Within rev-vdW-DF2, the RhAl(110) slab with one Cu atom substituted at the Al site 4.3 Å below its Al/Rh-terminated surface is found to have a height of Cu relative to the top atomic plane of the clean surface of -4.33 Å, a displacement Δr of Cu from its nominal lattice site of 0.02 Å, a shortest d(Cu–Rh) of 2.59 Å, a shortest d(Cu–Al) of 2.94 Å, a partial charge on Cu from Bader analysis of 0.10 e and a largest host-lattice atomic displacement u_max of 0.05 Å. Within rev-vdW-DF2, Cu substituting for one Mo atom 4.0 Å beneath the stepped Mo(321) surface is found to have a height of Cu relative to the top atomic plane of the clean surface of -4.02 Å, a displacement Δr of Cu from its nominal lattice site of 0.02 Å, a shortest d(Cu–Mo) of 2.72 Å, a partial charge on Cu from Bader analysis of -0.33 e and a largest host-lattice atomic displacement u_max of 0.08 Å. Within rev-vdW-DF2, a single Cu-for-Ru substitution in the uppermost atomic plane of Ru(0001) is found to have a height of Cu relative to the top atomic plane of the clean surface of 0.12 Å, a displacement Δr of Cu from its nominal lattice site of 0.12 Å, a shortest d(Cu–Ru) of 2.68 Å, a partial charge on Cu from Bader analysis of 0.01 e and a largest host-lattice atomic displacement u_max of 0.04 Å. Within rev-vdW-DF2, copper replacing one tantalum atom 3.3 Å below the nitrogen-terminated (10-11) face of ε-phase TaN is found to have a height of Cu relative to the top atomic plane of the clean surface of -3.22 Å, a displacement Δr of Cu from its nominal lattice site of 0.13 Å, a shortest d(Cu–N) of 2.02 Å, a partial charge on Cu from Bader analysis of 0.41 e and a largest host-lattice atomic displacement u_max of 0.10 Å. a single Cu-for-Pd substitution in the uppermost atomic plane of Pd(111) was studied in rev-vdW-DF2, where its height of Cu relative to the top atomic plane of the clean surface equals -0.09 Å, its displacement Δr of Cu from its nominal lattice site equals 0.09 Å, its shortest d(Cu–Pd) equals 2.67 Å, its partial charge on Cu from Bader analysis equals 0.23 e and its largest host-lattice atomic displacement u_max equals 0.04 Å. Within rev-vdW-DF2, one Cu atom filling a single Si vacancy 2.1 Å beneath the Sc-terminated (010) facet of ScSi (axes c < a < b) (remark: run without spin, though it may be magnetic) is found to have a height of Cu relative to the top atomic plane of the clean surface of -1.95 Å, a displacement Δr of Cu from its nominal lattice site of 0.13 Å, a shortest d(Cu–Si) of 2.40 Å, a shortest d(Cu–Sc) of 2.77 Å, a partial charge on Cu from Bader analysis of -1.34 e and a largest host-lattice atomic displacement u_max of 0.07 Å. Within rev-vdW-DF2, Cu in place of one Si atom in the top plane of the Ru/Si-terminated CsCl-type RuSi(110) surface is found to have a height of Cu relative to the top atomic plane of the clean surface of 0.18 Å, a displacement Δr of Cu from its nominal lattice site of 0.18 Å, a shortest d(Cu–Ru) of 2.64 Å, a shortest d(Cu–Si) of 2.75 Å, a partial charge on Cu from Bader analysis of 0.09 e and a largest host-lattice atomic displacement u_max of 0.18 Å. Cu in place of one Al atom 2.1 Å below the Al/Co-terminated CoAl(110) surface was studied in rev-vdW-DF2, where its height of Cu relative to the top atomic plane of the clean surface equals -2.15 Å, its displacement Δr of Cu from its nominal lattice site equals 0.03 Å, its shortest d(Cu–Co) equals 2.40 Å, its shortest d(Cu–Al) equals 2.78 Å, its partial charge on Cu from Bader analysis equals -0.14 e and its largest host-lattice atomic displacement u_max equals 0.05 Å. Cu in place of one Rh atom in the top plane of the Rh(111) surface was studied in rev-vdW-DF2, where its height of Cu relative to the top atomic plane of the clean surface equals 0.05 Å, its displacement Δr of Cu from its nominal lattice site equals 0.05 Å, its shortest d(Cu–Rh) equals 2.69 Å, its partial charge on Cu from Bader analysis equals 0.15 e and its largest host-lattice atomic displacement u_max equals 0.02 Å. Within rev-vdW-DF2, substitutional Cu (Si site, 4.2 Å deep) in Si-terminated RhSi(011) (MnP prototype) (axis convention b < a < c) is found to have a height of Cu relative to the top atomic plane of the clean surface of -4.25 Å, a displacement Δr of Cu from its nominal lattice site of 0.14 Å, a shortest d(Cu–Rh) of 2.51 Å, a shortest d(Cu–Si) of 2.52 Å, a partial charge on Cu from Bader analysis of 0.06 e and a largest host-lattice atomic displacement u_max of 0.20 Å. Within rev-vdW-DF2, one Cu atom filling a single Ta vacancy 3.3 Å beneath the Si-terminated (10-12) facet of TaSi2 is found to have a height of Cu relative to the top atomic plane of the clean surface of -3.54 Å, a displacement Δr of Cu from its nominal lattice site of 0.30 Å, a shortest d(Cu–Si) of 2.49 Å, a shortest d(Cu–Ta) of 2.98 Å, a partial charge on Cu from Bader analysis of -0.06 e and a largest host-lattice atomic displacement u_max of 0.36 Å. one Cu atom filling a single Ir vacancy 3.5 Å beneath the Si-terminated (011) facet of IrSi (axis convention b < a < c) was studied in rev-vdW-DF2, where its height of Cu relative to the top atomic plane of the clean surface equals -3.40 Å, its displacement Δr of Cu from its nominal lattice site equals 0.16 Å, its shortest d(Cu–Si) equals 2.45 Å, its shortest d(Cu–Ir) equals 2.72 Å, its partial charge on Cu from Bader analysis equals 0.07 e and its largest host-lattice atomic displacement u_max equals 0.25 Å. the Si-terminated PtSi(011) surface with one Si atom at 1.9 Å depth replaced by Cu (axis convention b < a < c) was studied in rev-vdW-DF2, where its height of Cu relative to the top atomic plane of the clean surface equals -2.00 Å, its displacement Δr of Cu from its nominal lattice site equals 0.16 Å, its shortest d(Cu–Si) equals 2.45 Å, its shortest d(Cu–Pt) equals 2.54 Å, its partial charge on Cu from Bader analysis equals 0.17 e and its largest host-lattice atomic displacement u_max equals 0.46 Å. Cu in place of one Si atom 1.5 Å below the Si-terminated CoSi2(111) surface (Cu relaxes off the site) was studied in rev-vdW-DF2, where its height of Cu relative to the top atomic plane of the clean surface equals 0.39 Å, its displacement Δr of Cu from its nominal lattice site equals 1.85 Å, its shortest d(Cu–Si) equals 2.32 Å, its shortest d(Cu–Co) equals 2.46 Å, its partial charge on Cu from Bader analysis equals -0.06 e and its largest host-lattice atomic displacement u_max equals 0.22 Å. Within rev-vdW-DF2, Cu in place of one Si atom 1.9 Å below the Si-terminated NbSi2(10-12) surface is found to have a height of Cu relative to the top atomic plane of the clean surface of -2.03 Å, a displacement Δr of Cu from its nominal lattice site of 0.17 Å, a shortest d(Cu–Si) of 2.41 Å, a shortest d(Cu–Nb) of 2.65 Å, a partial charge on Cu from Bader analysis of -0.40 e and a largest host-lattice atomic displacement u_max of 0.27 Å. the NiAl(110) slab with one Cu atom substituted at the Ni site 0.2 Å below its Al/Ni-terminated surface was studied in rev-vdW-DF2, where its height of Cu relative to the top atomic plane of the clean surface equals -0.03 Å, its displacement Δr of Cu from its nominal lattice site equals 0.17 Å, its shortest d(Cu–Al) equals 2.54 Å, its shortest d(Cu–Ni) equals 2.86 Å, its partial charge on Cu from Bader analysis equals -1.02 e and its largest host-lattice atomic displacement u_max equals 0.06 Å. Cu in place of one Co atom 1.9 Å below the ferromagnetic Co(0001) surface was studied in rev-vdW-DF2, where its height of Cu relative to the top atomic plane of the clean surface equals -1.97 Å, its displacement Δr of Cu from its nominal lattice site equals 0.03 Å, its shortest d(Cu–Co) equals 2.46 Å, its partial charge on Cu from Bader analysis equals -0.07 e, its change in the slab's magnetic moment equals -1.7 μB and its largest host-lattice atomic displacement u_max equals 0.03 Å. Within rev-vdW-DF2, Cu_Mo in MoSi2(110) (tetragonal, Mo/Si termination, site depth 2.3 Å) is found to have a height of Cu relative to the top atomic plane of the clean surface of -2.22 Å, a displacement Δr of Cu from its nominal lattice site of 0.09 Å, a shortest d(Cu–Si) of 2.63 Å, a shortest d(Cu–Mo) of 3.05 Å, a partial charge on Cu from Bader analysis of -0.01 e and a largest host-lattice atomic displacement u_max of 0.15 Å.